First-principles data

Compound & Space group & System & Functional & Result \\
\hline
Li$_{3}$AlGa$_{2}$O$_{6}$ & C2/m, monoclinic & neutral vacant lithium site (site 2 of 2), 36-atom cell & r²SCAN & mean outward shift of the defect site's first shell of neighbours 0.056 Å; largest shift of a host atom 0.074 Å \\
Cu2HfSSe2 & C2/m & - & GGA-PBEsol & transverse speed of sound in a polycrystal 1.898 km/s; elastic Debye temperature 234.9 K \\